Computed values

Q: What does r2SCAN+rVV10 give for SeO2 (space group Pbcm) (spin polarization neglected)?
A: The mass per unit volume is 4.40 g/cm^3 and the cohesive energy per atom is 3.52 eV/atom.
Measurements on SeO2 (downeyite, P42/mbc) find a density of 4.161 g/cm³ (X-ray).

Q: What does r2SCAN meta-GGA give for Ga2SrGeN4 (space group Ama2)?
A: The mass per unit volume is 5.40 g/cm^3, the energy relative to the most stable decomposition products is 125 meV per atom and the cohesive energy per atom is 4.38 eV/atom.

Task: estimate the r2SCAN meta-GGA result for ThGaSi (space group P-4m2).
Answer: mass per unit volume 8.55 g/cm^3, energy relative to the most stable decomposition products 18 meV per atom, cohesive energy per atom 5.15 eV/atom and total density of states (TDOS) at EF 0.66 per eV per atom

Task: estimate the r2SCAN+rVV10 result for BiCaK (space group P4/nmm).
Answer: mass per unit volume 3.99 g/cm^3, energy relative to the most stable decomposition products 9 meV per atom and cohesive energy per atom 2.76 eV/atom